orthorhombic As4Ga3In (space group Pmm2) / DFT-PBEsol / formation energy: -0.3 eV atom⁻¹
monoclinic O6RuSr2Zn (space group C2/m) / DFT-HSE06 / formation energy: -1.8 eV atom⁻¹
Ga2B3P5 (space group Imm2) / DFT-r2SCAN / formation energy: -0.3 eV atom⁻¹
tetragonal AlCo2Ni (space group P4/mmm) / RPA@PBEsol (remark: doubtful: it includes the strain energy of another functional's geometry) / formation energy: -0.2 eV atom⁻¹
CsLaSSe (space group R3m) / DFT-r2SCAN / formation energy: -2.1 eV atom⁻¹
tetragonal zinc silicate (Zn2SiO4) (space group I-42d) / DFT-PBEsol / formation energy: -2.1 eV atom⁻¹ [measured: Zn2SiO4 (R-3): formation enthalpy -2.4233 eV/atom (298 K)]
Rh4NiPtAl6 (space group I4/mmm) / SevenNet-0 (machine-learned potential) / formation energy: -1.0 eV atom⁻¹
trigonal Sn2Te6Ti (space group P-3m1) / optB88-vdW (remark: doubtful: it includes the strain energy of another functional's geometry) / formation energy: -0.3 eV atom⁻¹